tetragonal ScNdSi [No. 139], neutral Nd vacancy, neodymium-rich environment by r²SCAN (remark: ends as Sc on Nd's site beside a vacancy of Sc) -> change of net moment without 4f moments -2.6 μB